{"formula": "tetragonal Mn2B", "sg": "I4/mcm", "xc": "DFT-r2SCAN", "colour parameter L*": 80, "a*": -1, "CIELAB yellow-blue coordinate b*": 3, "chroma (C*ab)": 3}
{"formula": "NbRhSb", "sg": "F-43m", "xc": "DFT-r2SCAN", "colour parameter L*": 74, "a*": -3, "CIELAB yellow-blue coordinate b*": -10, "chroma (C*ab)": 10}
{"formula": "Ti5Rh6Cu", "sg": "Immm", "xc": "DFT-r2SCAN", "colour parameter L*": 77, "a*": 1, "CIELAB yellow-blue coordinate b*": -3, "chroma (C*ab)": 4}
{"formula": "SrCuBi2", "sg": "P4/nmm", "xc": "r²SCAN+rVV10", "colour parameter L*": 66, "a*": 23, "CIELAB yellow-blue coordinate b*": 0.00, "chroma (C*ab)": 23}
{"formula": "Ba2PdGa", "sg": "R3m", "xc": "r²SCAN+rVV10", "colour parameter L*": 82, "a*": -5, "CIELAB yellow-blue coordinate b*": 18, "chroma (C*ab)": 19}
{"formula": "SrCuSn2", "sg": "Cmcm", "xc": "DFT-r2SCAN", "colour parameter L*": 76, "a*": -1, "CIELAB yellow-blue coordinate b*": 3, "chroma (C*ab)": 4}
{"formula": "CaSnGe", "sg": "P3m1", "xc": "DFT-r2SCAN", "colour parameter L*": 77, "a*": -4, "CIELAB yellow-blue coordinate b*": -1, "chroma (C*ab)": 4}
{"formula": "Ba3Mg3Sn8", "sg": "Immm", "xc": "DFT-r2SCAN", "colour parameter L*": 76, "a*": -1, "CIELAB yellow-blue coordinate b*": -2, "chroma (C*ab)": 2}
{"formula": "Pt3P2", "sg": "C2/c", "xc": "DFT-r2SCAN", "colour parameter L*": 79, "a*": -2, "CIELAB yellow-blue coordinate b*": 2, "chroma (C*ab)": 3}
{"formula": "RhPdZnIn", "sg": "Pmmm", "xc": "DFT-r2SCAN", "colour parameter L*": 78, "a*": 1, "CIELAB yellow-blue coordinate b*": 4, "chroma (C*ab)": 4}
{"formula": "ErPdGa", "sg": "Pnma", "xc": "DFT-r2SCAN", "colour parameter L*": 79, "a*": 3, "CIELAB yellow-blue coordinate b*": 12, "chroma (C*ab)": 13}
{"formula": "YAu6In2", "sg": "C2/m", "xc": "DFT-r2SCAN", "colour parameter L*": 86, "a*": 1, "CIELAB yellow-blue coordinate b*": 5, "chroma (C*ab)": 5}
{"formula": "YAg3Zn2", "sg": "P63/mmc", "xc": "DFT-r2SCAN", "colour parameter L*": 87, "a*": 1, "CIELAB yellow-blue coordinate b*": 12, "chroma (C*ab)": 12}
{"formula": "Ni2VGa", "sg": "P4/mmm", "xc": "DFT-r2SCAN", "colour parameter L*": 78, "a*": -1, "CIELAB yellow-blue coordinate b*": 2, "chroma (C*ab)": 2}
{"formula": "Ca2AgGa6Sn", "sg": "P-4m2", "xc": "DFT-r2SCAN", "colour parameter L*": 81, "a*": -1, "CIELAB yellow-blue coordinate b*": -3, "chroma (C*ab)": 3}
{"formula": "MgSb2", "sg": "Immm", "xc": "r²SCAN+rVV10", "colour parameter L*": 83, "a*": 1, "CIELAB yellow-blue coordinate b*": -2, "chroma (C*ab)": 2}
{"formula": "Ca2AuSi3", "sg": "Fmmm", "xc": "DFT-r2SCAN", "colour parameter L*": 71, "a*": -2, "CIELAB yellow-blue coordinate b*": -5, "chroma (C*ab)": 6}
{"formula": "Cu5Au6Zn", "sg": "P2/m", "xc": "DFT-r2SCAN", "colour parameter L*": 85, "a*": 4, "CIELAB yellow-blue coordinate b*": 15, "chroma (C*ab)": 15}
{"formula": "Y4PdAu3", "sg": "Pmm2", "xc": "DFT-r2SCAN", "colour parameter L*": 79, "a*": 0.00, "CIELAB yellow-blue coordinate b*": 10, "chroma (C*ab)": 10}
{"formula": "LaBiSb", "sg": "Cmcm", "xc": "r²SCAN+rVV10", "colour parameter L*": 76, "a*": -1, "CIELAB yellow-blue coordinate b*": -1, "chroma (C*ab)": 2}
{"formula": "Tl3Au2Br7", "sg": "I4/mmm", "xc": "r²SCAN+rVV10", "colour parameter L*": 40, "a*": 12, "CIELAB yellow-blue coordinate b*": -6, "chroma (C*ab)": 14}
{"formula": "Ba2MgAg4Al3", "sg": "P-4m2", "xc": "DFT-r2SCAN", "colour parameter L*": 85, "a*": 0.00, "CIELAB yellow-blue coordinate b*": 4, "chroma (C*ab)": 4}
{"formula": "MgAgZnGa2", "sg": "Cmcm", "xc": "DFT-r2SCAN", "colour parameter L*": 91, "a*": 0.00, "CIELAB yellow-blue coordinate b*": 1, "chroma (C*ab)": 1}
{"formula": "CuAuSi", "sg": "Fmmm", "xc": "DFT-r2SCAN", "colour parameter L*": 82, "a*": -2, "CIELAB yellow-blue coordinate b*": 3, "chroma (C*ab)": 4}